Calculated properties

Compound	Case	Method	Remark	log10(r_net / s⁻¹) per site at 150 °C, competing reactions neglected	log10(r_net / s⁻¹) per site at 250 °C, competing reactions neglected	log10(r_net / s⁻¹) per site at 350 °C, competing reactions neglected
amorphous SiO2 with 4.1×10¹⁴ OH/cm²	reaction O-H* + InCp → O-In* + CpH (InCp = (cyclopentadienyl)indium) at a full inhibitor layer of (dimethylamino)trimethylsilane (bound by SiMe3(NMe2) + H* → SiC3H9* + C2H7N; 2.8 per nm²), less one molecule per cell,, 1.45 nm² periodic slab, gas held at 10 Pa	transition-state theory on ωB97M-V//r2SCAN+rVV10	not checked against measurements; one patch of a glass that a learned potential made; the slab has a lower form; with estimated vibrations	-4.3	-3.4	-2.7